Crystal, Space group, Functional, Total magnetic moment per atom [μB/atom]
Ta2Li8S9, No. 2, DFT (r2SCAN), 0.00